Simulation summary

I41md NbP(101) on Fd-3m Ge(111), fit 3
functional: r²SCAN+rVV10
shortest distance across: 2.33 Å
interface dipole: -0.254 eV

P6<sub>3</sub>mc CdS(10-10)/P-3m1 CaCd<sub>2</sub>Sb<sub>2</sub>(0001) stack
functional: r²SCAN+rVV10 with HSE06 band edges
valence offset (film less substrate): -1.65 eV
conduction offset (film less substrate): -0.0383 eV

manganese iron boride (Mn<sub>2</sub>FeB<sub>2</sub>) (Cmmm)
functional: r2SCAN
shear modulus: 167 GPa
Young's modulus: 407 GPa

Ta(110) on Al2O3(11−20) (corundum structure)
functional: r²SCAN+rVV10
remark: this method failed a lab check: a work of adhesion's change between two substrates
work of separation: 2.42 J/m²
work of adhesion (at most twice the metal's surface energy): 2.42 J/m²
contact angle: 98.8 degrees